DFT results

m-HfO2, Ca_Hf–N_O center
functional: HSE06 hybrid DFT
spin magnetic moment in the +3 charge state: 0 μ_B
spin magnetic moment in the +2 charge state: 1 μ_B
spin magnetic moment in the +1 charge state: 2 μ_B
spin magnetic moment in the 0 charge state: 1 μ_B
spin magnetic moment in the -2 charge state: 1 μ_B
spin magnetic moment in the -3 charge state: 0 μ_B